DFT results

Task: estimate the r2SCAN result for cubic Sr3GeO (space group Pm-3m) (at the lattice parameters of Ca3GeO).
Answer: DOS near E_F (about ±0.2 eV) 0.025 states/eV per atom

Q: What does r2SCAN give for Heusler TaCo2Ga (biaxial ε_∥ = -1.2%, (001) plane)?
A: The DOS near E_F (about ±0.2 eV) is 0.195 states/eV per atom, the average Fermi velocity is 4.985 10⁵ m/s, the spin polarisation in the vicinity of the Fermi level is 99.69 %, the maximum spin magnetic moment on a single atom is 1.144 μB, the strain energy is 3.557 meV per atom and the direction-averaged in-plane stress σ_ip (positive for tension) is -3.568 GPa.

Task: estimate the r2SCAN result for monoclinic ZrTa2Nb2 (space group C2/m).
Answer: DOS near E_F (about ±0.2 eV) 1.463 states/eV per atom

Task: estimate the r2SCAN+rVV10 result for rhombohedral Sr3CuAg2As3 (space group R32) (biaxial ε_∥ = -2%, (10-10) plane).
Answer: DOS near E_F (about ±0.2 eV) 0.130 states/eV per atom, strain energy 7.511 meV per atom and direction-averaged in-plane stress σ_ip (positive for tension) -2.610 GPa

Task: estimate the HSE06 result for tetragonal CaAgSi3 (space group I4mm).
Answer: DOS near E_F (about ±0.2 eV) 0.187 states/eV per atom

Q: What does r2SCAN give for trigonal HfNbRu2N4 (space group P3m1)?
A: The DOS near E_F (about ±0.2 eV) is 0.403 states/eV per atom.

Q: What does LDA (VWN) give for tetragonal Ti2Pt2Cu2InAl (space group P-4m2)?
A: The DOS near E_F (about ±0.2 eV) is 0.445 states/eV per atom.

Q: What does rSCAN give for SrPd2P4 (space group I4/mmm)?
A: The DOS near E_F (about ±0.2 eV) is 0.152 states/eV per atom.

Task: estimate the r2SCAN+SOC result for tetragonal Rh5Cu (space group P4/mmm).
Answer: DOS near E_F (about ±0.2 eV) 1.300 states/eV per atom

Q: What does r2SCAN give for orthorhombic BaLi3 (space group Pmmm) (at the lattice parameters of BaMg3) (remark: doubtful)?
A: The DOS near E_F (about ±0.2 eV) is 0.775 states/eV per atom and the average Fermi velocity is 3.956 10⁵ m/s.

Q: What does LDA give for trigonal Ir2NiSi6 (space group P-3m1) (at the lattice parameters of Co2NiSi6)?
A: The DOS near E_F (about ±0.2 eV) is 0.207 states/eV per atom.

Q: What does PBEsol give for trigonal Nb3TiC2Sn2 (space group P3m1) (remark: doubtful: the average over energy may be far from the value at the Fermi level itself, and can even change the other way)?
A: The DOS near E_F (about ±0.2 eV) is 0.524 states/eV per atom.

Task: estimate the optB88-vdW result for orthorhombic BaPtAu4 (space group Cmmm) (at 4 GPa).
Answer: DOS near E_F (about ±0.2 eV) 0.291 states/eV per atom

Task: estimate the r2SCAN+SOC result for tetragonal ZrPd (space group P4/nmm) (at the lattice parameters of TaPd).
Answer: DOS near E_F (about ±0.2 eV) 0.720 states/eV per atom

Q: What does HISS give for tetragonal YPd6Sb (space group P4/mmm)?
A: The DOS near E_F (about ±0.2 eV) is 0.397 states/eV per atom.

Q: What does WC give for orthorhombic AgYGaSn (space group Pmmm)?
A: The DOS near E_F (about ±0.2 eV) is 0.382 states/eV per atom and the average Fermi velocity is 7.533 10⁵ m/s.

Q: What does HSE06 give for orthorhombic HfNb2TaC4 (space group Pmmm) (at the lattice parameters of TiNb2TaC4)?
A: The DOS near E_F (about ±0.2 eV) is 0.274 states/eV per atom.

Q: What does LAK give for monoclinic GaSc2BP4 (space group Pm)?
A: The DOS near E_F (about ±0.2 eV) is 0.149 states/eV per atom.

Q: What does vdW-DF-C09 give for tetragonal YIrGa5 (space group P4/mmm)?
A: The DOS near E_F (about ±0.2 eV) is 0.281 states/eV per atom.

Q: What does LDA give for tetragonal HfNiAl5 (space group P4/mmm)?
A: The DOS near E_F (about ±0.2 eV) is 0.347 states/eV per atom.

Task: estimate the r2SCAN result for tetragonal Hf2Mo2C3 (space group I4/mmm).
Answer: DOS near E_F (about ±0.2 eV) 0.450 states/eV per atom

Task: estimate the r2SCAN result for Ga5N3P2 (space group R-3m).
Answer: DOS near E_F (about ±0.2 eV) 0.210 states/eV per atom

Task: estimate the LDA result for hexagonal CaZnSn (space group P63mc) (at 0.5 GPa).
Answer: DOS near E_F (about ±0.2 eV) 0.114 states/eV per atom

Task: estimate the r2SCAN result for tetragonal Co4Zn (space group I4/m).
Answer: DOS near E_F (about ±0.2 eV) 0.682 states/eV per atom, spin polarisation in the vicinity of the Fermi level -59.18 % and maximum spin magnetic moment on a single atom 1.836 μB

Q: What does PBEsol give for ScTiInAl (space group I4/mmm) (on the lattice of ZrScInAl)?
A: The DOS near E_F (about ±0.2 eV) is 0.777 states/eV per atom, the spin polarisation in the vicinity of the Fermi level is -1.61 % and the maximum spin magnetic moment on a single atom is 0.884 μB.

Task: estimate the r2SCAN result for orthorhombic VCrB2 (space group Amm2) (at 10 GPa).
Answer: DOS near E_F (about ±0.2 eV) 0.500 states/eV per atom and average Fermi velocity 3.797 10⁵ m/s

Task: estimate the HSE06 result for monoclinic AgInSn (space group P2/m).
Answer: DOS near E_F (about ±0.2 eV) 0.362 states/eV per atom

Q: What does r2SCAN give for orthorhombic Pt3S (space group Cmcm)?
A: The DOS near E_F (about ±0.2 eV) is 0.607 states/eV per atom.

Task: estimate the r2SCAN result for tetragonal Ta3In (space group P4/mmm).
Answer: DOS near E_F (about ±0.2 eV) 0.528 states/eV per atom, average Fermi velocity 4.021 10⁵ m/s, direction-averaged Drude plasma frequency 3.839 eV, basal-plane Drude plasma energy ħω_p 4.166 eV, bare c-axis plasma frequency ω_p,c 3.083 eV and direction-averaged resistivity scaling figure of merit (ρ_0λ) 16.98 10⁻¹⁶ Ω m²

Q: What does LDA give for tetragonal BaPdPbSi2 (space group I4mm) (at the lattice parameters of BaPdGeSi2)?
A: The DOS near E_F (about ±0.2 eV) is 0.324 states/eV per atom.

Q: What does PBEsol give for B19 MoIr (ε = -3% along [001], all other strain components zero)?
A: The DOS near E_F (about ±0.2 eV) is 0.629 states/eV per atom, the average Fermi velocity is 6.111 10⁵ m/s, the strain energy is 27.02 meV per atom and the uniaxial stress (tension positive) is -20.58 GPa.

Task: estimate the HSE06 result for trigonal TaWSi2C4 (space group P3m1).
Answer: DOS near E_F (about ±0.2 eV) 0.279 states/eV per atom